Computed values

Calculations on the transition state (TS) of MoF5 + SiH3N(CH3)2 → Mo(N(CH3)2)F4 + SiH3F, a gas-phase ligand exchange (on the doublet surface) with ωB97X-V yield a length of the Mo-F bond being cleaved of 2.13 Å, an order of the breaking molybdenum-fluorine bond from Mayer analysis of 0.35, a length of the Si-N bond being cleaved of 2.07 Å, an order of the breaking silicon-nitrogen bond from Mayer analysis of 0.52, a distance between the Mo and N atoms of the bond being made of 2.07 Å and a forming-bond Mo-N Mayer BO of 0.74.